Calculated properties

tetragonal CoBe4 in I4/m by OFR2 -> density 3.87 g/cm³, states at Fermi level 0.26 per eV per atom
cubic Pm2AgHg in Fm-3m by r²SCAN+rVV10 -> bulk modulus 69 GPa